r2SCAN run on Ni7PtCoFe3 in Pmmm, orthorhombic, under biaxial strain of +1% in the (001) plane, other dimensions fixed finished: electronic density of states near the Fermi level (within about 0.4 eV) = 0.569 states/eV per atom, spin polarization around the Fermi energy = -50.60 %, largest single-site spin moment (m_max) = 3.164 Bohr magnetons